Relaxed structures from a DFT study of Ge on Si's site at the Si core of the Lomer edge dislocation in SiC (F-43m)

They can include metastable forms and reference structures, such as a clean host or a free molecule. Learned potentials proposed many of the starting structures, and made any amorphous part.

The defect in the dipole's cell (C280GeSi279), relaxed in r2SCAN:
560
Lattice="15.3561 -15.482 -1.5404 15.3562 15.482 1.5401 0 0 12.3218" pbc="T T T"
Si 15.313 -13.821 0
C 13.916 -12.653 0
C 16.968 -12.725 0
Si 15.747 -9.397 0
Si 18.826 -9.44 0.001
Si 12.738 -9.32 0
Si 9.729 -9.208 0
C 20.432 -8.352 0
C 14.277 -8.265 0
C 17.313 -8.303 0.001
C 8.188 -8.195 0
C 11.271 -8.209 0
Si 6.649 -5.163 0.002
Si 9.729 -5.167 0.004
Si 12.737 -5.074 0.001
Si 15.733 -4.989 0
Si 18.821 -4.948 0
Si 21.967 -4.88 0
Si 25.122 -4.88 0
C 8.193 -4.185 0.007
C 5.175 -4.063 0.004
C 11.199 -4.062 0.002
C 14.166 -3.907 0.001
C 17.216 -3.861 0
C 20.34 -3.791 0
C 26.748 -3.791 0
C 23.544 -3.693 0
Si 7.037 -1.04 0.015
Si 9.337 -1.039 0.003
Si 4.176 -0.677 0
Si 12.2 -0.678 0.001
Si 1.124 -0.583 0
Si 15.251 -0.584 0
Si 18.356 -0.516 0
Si 28.732 -0.516 0
Si 21.551 -0.365 0
Si 25.537 -0.365 0
C 15.067 -14.907 1.54
Si 14.074 -11.565 1.54
Si 17.123 -11.632 1.54
C 18.759 -10.56 1.54
C 15.664 -10.49 1.54
C 12.678 -10.376 1.54
Si 8.188 -7.185 1.541
Si 11.274 -7.19 1.541
Si 14.288 -7.197 1.541
Si 17.325 -7.192 1.54
Si 20.435 -7.203 1.54
Si 23.544 -7.208 1.54
C 6.64 -6.179 1.541
C 9.737 -6.181 1.542
C 12.779 -6.12 1.541
C 15.788 -6.082 1.54
C 18.867 -6.075 1.54
C 21.989 -6.035 1.54
Si 8.188 -3.177 1.543
Si 5.25 -3.018 1.542
Si 11.125 -3.018 1.541
Si 14.042 -2.822 1.541
Si 17.097 -2.759 1.54
Si 20.257 -2.667 1.54
Si 26.832 -2.667 1.54
Si 23.544 -2.537 1.54
C 6.772 -2.05 1.548
C 9.605 -2.05 1.541
C 3.93 -1.759 1.54
C 12.446 -1.759 1.54
C 15.465 -1.671 1.54
C 18.56 -1.612 1.54
C 28.528 -1.612 1.54
C 21.772 -1.48 1.54
C 25.316 -1.481 1.54
Si 6.233 1.437 1.54
Si 10.142 1.435 1.541
Si 3.047 1.598 1.54
Si 13.328 1.597 1.54
Si 16.418 1.661 1.54
Si 19.439 1.758 1.54
Si 27.649 1.758 1.54
Si 22.255 2.085 1.54
Si 24.832 2.085 1.54
C 8.188 2.409 1.54
C 4.778 2.657 1.541
C 11.596 2.655 1.54
C 14.763 2.756 1.54
C 17.815 2.829 1.54
C 20.701 3.047 1.54
C 26.386 3.047 1.54
C 23.544 3.321 1.54
Si 6.622 5.946 1.541
Si 9.753 5.945 1.54
Si 12.903 6.039 1.54
Si 15.984 6.084 1.54
Si 18.994 6.162 1.54
Si 22.002 6.274 1.54
C 8.188 7.111 1.54
C 11.299 7.129 1.54
C 14.417 7.177 1.54
C 17.454 7.217 1.54
C 20.461 7.274 1.54
Si 18.995 10.408 1.542
Si 12.911 10.533 1.54
Si 15.999 10.493 1.54
C 14.516 11.621 1.54
C 17.567 11.576 1.54
Si 15.313 -13.821 3.081
C 13.916 -12.653 3.081
C 16.968 -12.725 3.08
Si 15.748 -9.397 3.08
Si 18.826 -9.44 3.08
Si 12.739 -9.322 3.08
Si 9.729 -9.209 3.081
C 20.432 -8.352 3.08
C 14.277 -8.265 3.08
C 17.313 -8.303 3.08
C 8.188 -8.197 3.081
C 11.272 -8.211 3.081
Si 6.649 -5.163 3.081
Si 9.727 -5.165 3.081
Si 12.736 -5.073 3.081
Si 15.732 -4.989 3.081
Si 18.821 -4.948 3.081
Si 21.967 -4.88 3.081
Si 25.122 -4.88 3.081
C 8.189 -4.181 3.081
C 5.177 -4.061 3.081
C 11.198 -4.06 3.081
C 14.165 -3.907 3.081
C 17.215 -3.86 3.081
C 20.34 -3.791 3.081
C 26.748 -3.791 3.081
C 23.544 -3.693 3.081
Si 7.038 -1.039 3.08
Si 9.338 -1.04 3.081
Si 4.177 -0.677 3.081
Si 12.198 -0.678 3.081
Si 1.125 -0.583 3.081
Si 15.251 -0.583 3.081
Si 18.356 -0.516 3.081
Si 28.732 -0.516 3.08
Si 21.551 -0.365 3.081
Si 25.537 -0.365 3.08
C 5.897 0.377 3.081
C 10.479 0.376 3.081
C 2.798 0.515 3.081
C 13.577 0.514 3.08
C 16.665 0.575 3.081
C 19.761 0.672 3.081
C 27.326 0.672 3.08
C 22.725 1.068 3.08
C 24.362 1.068 3.081
Si 8.188 3.577 3.081
Si 4.906 3.762 3.081
Si 11.468 3.761 3.081
Si 14.608 3.85 3.081
Si 17.658 3.917 3.08
Si 20.609 4.099 3.08
Si 26.478 4.099 3.08
Si 23.544 4.287 3.08
C 6.596 4.783 3.081
C 9.779 4.783 3.081
C 12.971 4.921 3.081
C 16.067 4.992 3.08
C 19.054 5.107 3.08
C 22.013 5.269 3.08
C 25.074 5.269 3.08
Si 11.296 8.278 3.081
Si 14.406 8.289 3.081
Si 17.443 8.285 3.081
Si 20.458 8.294 3.081
C 9.743 9.446 3.081
C 12.864 9.407 3.081
C 15.943 9.399 3.081
C 18.952 9.361 3.081
Si 14.635 12.723 3.081
Si 17.69 12.66 3.08
C 16.267 13.811 3.081
C 15.066 -14.906 4.621
Si 14.073 -11.565 4.621
Si 17.121 -11.631 4.62
C 18.757 -10.557 4.619
C 15.663 -10.489 4.62
C 12.677 -10.375 4.621
Si 8.188 -7.185 4.62
Si 11.274 -7.19 4.62
Si 14.288 -7.197 4.62
Si 17.325 -7.192 4.62
Si 20.435 -7.204 4.621
Si 23.544 -7.208 4.621
C 6.64 -6.179 4.62
C 9.737 -6.181 4.619
C 12.779 -6.12 4.62
C 15.788 -6.082 4.621
C 18.867 -6.075 4.621
C 21.989 -6.036 4.621
Si 8.188 -3.176 4.619
Si 5.25 -3.018 4.62
Si 11.125 -3.018 4.62
Si 14.042 -2.822 4.621
Si 17.097 -2.759 4.621
Si 20.257 -2.667 4.621
Si 26.831 -2.667 4.621
Si 23.544 -2.537 4.621
C 6.772 -2.05 4.613
C 9.605 -2.05 4.62
C 3.93 -1.759 4.621
C 12.446 -1.759 4.621
C 15.465 -1.671 4.621
C 18.56 -1.612 4.621
C 28.528 -1.612 4.621
C 21.772 -1.48 4.621
C 25.316 -1.481 4.621
Si 6.233 1.437 4.621
Si 10.142 1.435 4.621
Si 3.047 1.598 4.621
Si 13.328 1.597 4.621
Si 16.418 1.661 4.621
Si 19.439 1.758 4.621
Si 27.649 1.758 4.621
Si 22.255 2.085 4.621
Si 24.832 2.085 4.621
C 8.187 2.409 4.621
C 4.778 2.657 4.62
C 11.596 2.655 4.621
C 14.763 2.756 4.621
C 17.815 2.829 4.621
C 20.701 3.047 4.621
C 26.386 3.047 4.621
C 23.544 3.322 4.621
Si 6.622 5.946 4.621
Si 9.753 5.945 4.621
Si 12.903 6.039 4.621
Si 15.983 6.084 4.621
Si 18.993 6.162 4.621
Si 22.002 6.274 4.621
C 8.188 7.111 4.621
C 11.299 7.129 4.621
C 14.417 7.177 4.621
C 17.454 7.216 4.621
C 20.46 7.273 4.621
Si 18.996 10.409 4.621
Si 12.911 10.533 4.621
Si 15.999 10.493 4.621
C 14.516 11.621 4.621
C 17.567 11.575 4.621
Si 7.037 -1.04 6.146
Si 15.311 -13.821 6.161
C 13.914 -12.653 6.161
C 16.964 -12.723 6.16
Si 15.747 -9.397 6.161
Si 18.826 -9.441 6.16
Si 12.738 -9.32 6.161
Si 9.729 -9.208 6.161
C 20.431 -8.353 6.161
C 14.276 -8.265 6.161
C 17.313 -8.303 6.161
C 8.188 -8.195 6.161
C 11.271 -8.209 6.161
Si 6.649 -5.163 6.159
Si 9.729 -5.167 6.158
Si 12.737 -5.074 6.16
Si 15.733 -4.99 6.161
Si 18.821 -4.949 6.161
Si 21.967 -4.88 6.161
Si 25.121 -4.88 6.161
C 8.193 -4.185 6.154
C 5.175 -4.063 6.157
C 11.199 -4.062 6.159
C 14.166 -3.907 6.161
C 17.216 -3.861 6.161
C 20.34 -3.791 6.161
C 26.748 -3.791 6.161
C 23.544 -3.693 6.161
Si 9.337 -1.039 6.158
Si 4.176 -0.677 6.162
Si 12.2 -0.678 6.16
Si 1.124 -0.583 6.161
Si 15.251 -0.584 6.161
Si 18.356 -0.516 6.161
Si 28.732 -0.516 6.161
Si 21.551 -0.365 6.161
Si 25.537 -0.365 6.161
C 5.896 0.377 6.161
C 10.48 0.376 6.161
C 2.797 0.515 6.161
C 13.578 0.514 6.161
C 16.665 0.575 6.161
C 19.762 0.672 6.161
C 27.326 0.672 6.161
C 22.725 1.068 6.161
C 24.362 1.068 6.161
Si 8.187 3.578 6.161
Si 4.903 3.767 6.158
Si 11.468 3.761 6.161
Si 14.608 3.85 6.161
Si 17.658 3.917 6.161
Si 20.609 4.099 6.161
Si 26.478 4.099 6.161
Si 23.544 4.287 6.161
C 6.595 4.784 6.161
C 9.779 4.783 6.161
C 12.971 4.921 6.161
C 16.067 4.992 6.161
C 19.054 5.107 6.161
C 22.013 5.269 6.161
C 25.074 5.269 6.161
Si 11.296 8.278 6.161
Si 14.406 8.289 6.161
Si 17.443 8.284 6.161
Si 20.458 8.294 6.161
C 9.743 9.446 6.161
C 12.864 9.407 6.161
C 15.943 9.399 6.161
C 18.952 9.361 6.16
Si 14.635 12.723 6.161
Si 17.69 12.66 6.161
C 16.267 13.811 6.161
C 15.062 -14.907 7.701
Si 14.072 -11.565 7.701
Si 17.12 -11.631 7.701
C 18.756 -10.558 7.701
C 15.663 -10.489 7.701
C 12.677 -10.375 7.701
Si 8.187 -7.183 7.701
Si 11.273 -7.188 7.702
Si 14.288 -7.197 7.701
Si 17.325 -7.192 7.701
Si 20.435 -7.204 7.701
Si 23.544 -7.208 7.701
C 6.641 -6.175 7.701
C 9.735 -6.177 7.701
C 12.779 -6.119 7.701
C 15.788 -6.082 7.701
C 18.867 -6.075 7.701
C 21.989 -6.036 7.701
Si 8.191 -3.184 7.692
Si 5.247 -3.019 7.697
Si 11.13 -3.022 7.698
Si 14.044 -2.824 7.701
Si 17.098 -2.759 7.701
Si 20.257 -2.667 7.701
Si 26.831 -2.667 7.701
Si 23.544 -2.537 7.701
C 6.773 -2.075 7.655
C 9.608 -2.054 7.697
C 3.93 -1.756 7.703
C 12.449 -1.761 7.7
C 15.467 -1.671 7.701
C 18.56 -1.612 7.701
C 28.528 -1.612 7.701
C 21.772 -1.481 7.701
C 25.316 -1.481 7.701
Si 6.218 1.448 7.697
Si 10.143 1.434 7.7
Si 3.041 1.599 7.701
Si 13.33 1.597 7.701
Si 16.419 1.661 7.701
Si 19.439 1.757 7.701
Si 27.648 1.758 7.701
Si 22.255 2.085 7.701
Si 24.832 2.085 7.701
C 8.185 2.411 7.702
C 4.769 2.666 7.696
C 11.596 2.655 7.701
C 14.764 2.757 7.701
C 17.816 2.829 7.701
C 20.701 3.047 7.701
C 26.386 3.047 7.701
C 23.543 3.322 7.701
Si 6.621 5.946 7.701
Si 9.753 5.945 7.701
Si 12.903 6.039 7.701
Si 15.984 6.084 7.701
Si 18.994 6.162 7.701
Si 22.002 6.274 7.701
C 8.187 7.111 7.701
C 11.299 7.129 7.701
C 14.417 7.177 7.701
C 17.454 7.217 7.702
C 20.461 7.274 7.702
Si 18.995 10.408 7.7
Si 12.911 10.533 7.701
Si 15.999 10.493 7.701
C 14.516 11.621 7.701
C 17.567 11.576 7.702
Si 15.311 -13.821 9.241
C 13.914 -12.653 9.242
C 16.964 -12.723 9.242
Si 15.747 -9.397 9.242
Si 18.826 -9.441 9.242
Si 12.737 -9.32 9.242
Si 9.729 -9.208 9.242
C 20.431 -8.353 9.242
C 14.276 -8.265 9.242
C 17.313 -8.303 9.242
C 8.187 -8.195 9.242
C 11.271 -8.208 9.242
Si 6.649 -5.16 9.242
Si 9.726 -5.162 9.242
Si 12.736 -5.073 9.241
Si 15.733 -4.99 9.241
Si 18.821 -4.949 9.241
Si 21.967 -4.88 9.241
Si 25.121 -4.88 9.241
C 8.188 -4.175 9.242
C 5.178 -4.056 9.242
C 11.199 -4.06 9.242
C 14.166 -3.907 9.241
C 17.216 -3.861 9.241
C 20.34 -3.791 9.241
C 26.748 -3.791 9.241
C 23.544 -3.693 9.241
Si 9.39 -1.058 9.242
Ge 7.088 -1 9.241
Si 4.17 -0.67 9.242
Si 12.212 -0.68 9.242
Si 1.121 -0.582 9.242
Si 15.255 -0.584 9.241
Si 18.357 -0.516 9.241
Si 28.731 -0.516 9.241
Si 21.551 -0.365 9.241
Si 25.537 -0.365 9.241
C 5.844 0.423 9.241
C 10.491 0.377 9.242
C 2.787 0.516 9.242
C 13.583 0.515 9.242
C 16.667 0.575 9.242
C 19.762 0.672 9.241
C 27.325 0.672 9.241
C 22.725 1.068 9.241
C 24.362 1.068 9.241
Si 8.186 3.578 9.242
Si 4.902 3.765 9.242
Si 11.468 3.761 9.242
Si 14.608 3.85 9.242
Si 17.658 3.917 9.242
Si 20.609 4.099 9.242
Si 26.478 4.099 9.241
Si 23.543 4.287 9.242
C 6.595 4.784 9.242
C 9.778 4.783 9.242
C 12.971 4.921 9.241
C 16.067 4.992 9.242
C 19.054 5.107 9.242
C 22.013 5.269 9.242
C 25.074 5.269 9.242
Si 11.296 8.278 9.241
Si 14.406 8.289 9.242
Si 17.444 8.286 9.242
Si 20.459 8.296 9.242
C 9.743 9.446 9.241
C 12.864 9.407 9.242
C 15.943 9.399 9.242
C 18.953 9.364 9.242
Si 14.635 12.723 9.241
Si 17.691 12.661 9.242
C 16.266 13.812 9.242
C 15.066 -14.907 10.782
Si 14.073 -11.565 10.782
Si 17.121 -11.631 10.782
C 18.757 -10.557 10.784
C 15.663 -10.489 10.782
C 12.677 -10.375 10.782
Si 8.188 -7.183 10.782
Si 11.273 -7.188 10.782
Si 14.288 -7.197 10.782
Si 17.325 -7.192 10.782
Si 20.435 -7.204 10.782
Si 23.544 -7.208 10.782
C 6.641 -6.175 10.782
C 9.735 -6.177 10.782
C 12.779 -6.119 10.782
C 15.788 -6.082 10.782
C 18.867 -6.075 10.782
C 21.989 -6.036 10.782
Si 8.191 -3.184 10.791
Si 5.247 -3.019 10.786
Si 11.13 -3.022 10.785
Si 14.044 -2.823 10.782
Si 17.098 -2.759 10.782
Si 20.257 -2.667 10.782
Si 26.831 -2.667 10.782
Si 23.544 -2.537 10.782
C 6.773 -2.075 10.829
C 9.608 -2.054 10.786
C 3.93 -1.756 10.78
C 12.449 -1.761 10.782
C 15.467 -1.671 10.782
C 18.56 -1.612 10.782
C 28.528 -1.612 10.782
C 21.772 -1.481 10.782
C 25.316 -1.481 10.782
Si 6.218 1.448 10.786
Si 10.143 1.434 10.783
Si 3.041 1.599 10.782
Si 13.33 1.597 10.782
Si 16.419 1.661 10.782
Si 19.439 1.757 10.782
Si 27.648 1.758 10.782
Si 22.255 2.085 10.782
Si 24.832 2.085 10.782
C 8.186 2.411 10.781
C 4.769 2.666 10.787
C 11.596 2.655 10.782
C 14.764 2.757 10.782
C 17.816 2.829 10.782
C 20.701 3.047 10.782
C 26.386 3.047 10.782
C 23.543 3.321 10.782
Si 6.621 5.946 10.782
Si 9.753 5.945 10.782
Si 12.903 6.039 10.782
Si 15.984 6.084 10.782
Si 18.994 6.163 10.782
Si 22.002 6.275 10.782
C 8.187 7.111 10.782
C 11.299 7.129 10.782
C 14.417 7.177 10.782
C 17.454 7.217 10.782
C 20.461 7.275 10.782
Si 18.997 10.411 10.782
Si 12.911 10.533 10.782
Si 16 10.493 10.782
C 14.516 11.622 10.782
C 17.567 11.576 10.782
C 5.896 0.377 12.322
C 10.48 0.376 12.322
C 2.797 0.515 12.322
C 13.578 0.514 12.322
C 16.665 0.575 12.322
C 19.762 0.672 12.322
C 27.326 0.672 12.322
C 22.725 1.068 12.322
C 24.362 1.068 12.322
Si 8.187 3.578 12.322
Si 4.903 3.767 12.325
Si 11.468 3.761 12.322
Si 14.608 3.85 12.322
Si 17.658 3.917 12.322
Si 20.609 4.099 12.322
Si 26.478 4.099 12.322
Si 23.544 4.287 12.322
C 6.595 4.784 12.323
C 9.779 4.783 12.322
C 12.971 4.921 12.322
C 16.067 4.992 12.322
C 19.054 5.107 12.322
C 22.013 5.269 12.322
C 25.074 5.269 12.322
Si 11.296 8.278 12.322
Si 14.406 8.289 12.322
Si 17.444 8.286 12.322
Si 20.459 8.296 12.322
C 9.743 9.446 12.322
C 12.864 9.407 12.322
C 15.943 9.399 12.322
C 18.953 9.364 12.322
Si 14.635 12.723 12.322
Si 17.691 12.662 12.321
C 16.266 13.812 12.322
